Ge (Fd-3m), sheared along [-1-12] on (111), cell otherwise free to relax by RPBE (remark: not checked against measurements; in r2SCAN an instability sets in before the peak) => γ_eng at τ_peak 24.5 %
ZnO (P63mc), wurtzite structure, in shear on (11-22) along [-1-123], other stresses relaxed by r²SCAN (remark: not checked against measurements) => γ_eng at τ_peak 24.5 %